| Compound | Case | Theory | Remark | Reaction energy at infinite separation of the adsorbed species [eV] |
|---|---|---|---|---|
| reaction Al(N(CH3)2)2* + ZrCpCl3* → Al(N(CH3)2)2Cl* + ZrCpCl2* on Al-terminated D023-ZrAl3(110) | - | rev-vdW-DF2 | this method puts whole depositions too far uphill | -0.59 |
| reaction SiH2I2* → SiH2I* + I* on Ni-terminated δ-Ni2Si(100) (axes b < a < c) precovered with 2.9 CH2CHCH2 per nm² | surface cell area 1.05 nm² | r2SCAN+rVV10//rev-vdW-DF2 | not checked against measurements; the layer rearranges into a higher form than its reference, and a lower one may exist; it may split as it lands | -0.56 |